First-principles data

optB86b-vdW gives Hf2ZrTi3Nb3Pd3 (Cmm2) (remark: doubtful: it includes the strain energy of another functional's geometry) an energy of mixing from HfTiNbPd and ZrTiNbPd in the P4mm structure of 0.315 meV/atom.